Calculated properties

At the SevenNet-0+D3(BJ) (machine-learned potential) level, YScGeSiO7 [P1] shows a transverse speed of sound in a polycrystal of 3.474 km/s and an elastic Debye temperature of 496.2 K.